r²SCAN gives P incorporated on the N sublattice (site 6 of 6) in YTa3N6 [P2_1/m] (1-in-24 replacement) a substitutional energy of 3.77 eV.